| compound | space group | case | theory | surface energy [J/m²] |
|---|---|---|---|---|
| Tb2Zn2Ga3 | Cmcm, #63 | (111) facet | r²SCAN | 1.29 |